DFT results

Q: What does BEEF-vdW give for a Pb-on-Ag substitution in Ag2HgSnSe2Te2 [C2] (on 1 of 8 sublattice sites) (remark: doubtful: it includes the strain energy of another functional's geometry)?
A: The substitution energy is -0.06 eV.